Compound & Symmetry & System & experiment & Method & Remark & Result \\
\hline
cobalt ditelluride & #164 & - & CoTe2 (Pnnm): formation enthalpy -19.5 kcal/mol (measured at 603-723 K, corrected to 298 K with estimated heat capacity change, emf cell) & r²SCAN+rVV10 & - & energy of formation -0.2 eV/atom \\
garnet-type La$_3$Sc$_2$Ga$_3$O$_{12}$ & - & (100) face & - & r2SCAN meta-GGA & may be polar & surface energy 1.5 J/m2 \\
V$_3$Mn$_4$Al & #47 & (112) face & - & r²SCAN+rVV10 & - & surface energy 2.4 J/m2 \\
Sc8C3N & R-3m & - & - & r2SCAN meta-GGA & - & highest vibration at Γ, without the longitudinal shift 604 cm⁻¹; root-mean-square frequency of the vibrations 330 cm⁻¹ \\
Ti$_3$O$_2$ & #167 & (10$\bar{1}$4) face & - & r2SCAN meta-GGA & - & work function 3.0 eV \\
AgGeAs & C2 & - & - & r²SCAN+rVV10 & - & free path beyond which half of the heat is carried at 300 K by the Boltzmann equation in r2SCAN 49.0 nm; share of the heat-carrying phonons' scattering that is by four-phonon collisions at 300 K by the Boltzmann equation in r2SCAN 19.0 % \\
ZrNb$_4$ & #12 & - & - & r2SCAN meta-GGA & - & volume 19 Å³/atom \\
Er2AlS & Cmcm & - & - & Boltzmann equation in r²SCAN & - & share of the lattice thermal conductivity that is tunnelling between modes at 300 K by the Boltzmann equation in r2SCAN 1.17 %; mean width of the phonons, as a share of their frequency, at 300 K by the Boltzmann equation in r2SCAN 1.22 % \\